B2GP-PLYP-D3(BJ)//ωB97X-D3(BJ) gives the gas-phase ion-pair formation e⁻ + Ti(allyl)Cl3 → Ti(allyl)Cl2⁺ + Cl⁻ + e⁻ (remark: not checked against measurements) a thermodynamic threshold energy at 0 K of 7.63 eV.